Q: What does r2SCAN+U give for SrCrF4 (I4/mcm)?
A: The enthalpy of formation is -3.5 eV per atom.